RbAu2AsS4 in I222, (001) surface, 8.6 Å film by HSE06 -> computed E_gap 2.9 eV
Nb4AgSnC2 in P-6m2, (11-20) surface, 4.8 Å film by r2SCAN+D3(BJ) -> density of states within about 0.2 eV of the Fermi energy 0.644 states/eV per atom